Simulation summary

When a neutral phosphorus vacancy ($\mathrm{V_{P}}$) in rhombohedral Li2 Na2 P2 Sr1 in No. 166 (49 atoms per supercell) is calculated with v2-sregTM (remark: doubtful), the net spin moment of the cell is 0.250 μB and the largest spin moment on one atom is 0.005 μB. When lead incorporated on the silver sublattice ($\mathrm{Pb_{Ag}}$) in cubic Ag1 Cu1 Sn1 in No. 216 (1 of 8 replaced) is calculated with optPBE-vdW, the density of states within about 0.4 eV of the Fermi level is 0.361 states/eV per atom. We ran HISS+SOC on β-RbSiH$_{3}$ and found that its calculated smallest direct gap is 3.358 eV and its hole mass (harmonic mean over directions) is 0.991 m_e. We ran hybrid DFT (HSE06) on the (10-10) surface of CoNi2Ga6 in P-3m1 (13.8 Å film) and found that its density of states within about 0.2 eV of the Fermi level is 0.381 states/eV per atom. When Hf2NiP in P21/m is calculated with DFT (r2SCAN), the density of states within about 0.2 eV of the Fermi level is 0.538 states/eV per atom. We ran DFT (r2SCAN) on monoclinic Ag3 Cu3 Sb2 Sn2 in No. 6 and found that its elastic Debye temperature is 185.7 K. We ran DFT-PBEsol on monoclinic Cd2 Pb2 S5 Sn1 in No. 8 (remark: doubtful: the gap is so narrow that the bands may be inverted) and found that its mean electron effective mass is 0.27 m_e. We ran HSE06+D3(BJ) on a neutral Te-on-S antisite (site 3 of 7) in Ta2W2S7Te in P3m1 (36-atom cell, from the pure elements) (remark: doubtful: it includes the strain energy of another functional's geometry) and found that its formation energy is 0.99 eV.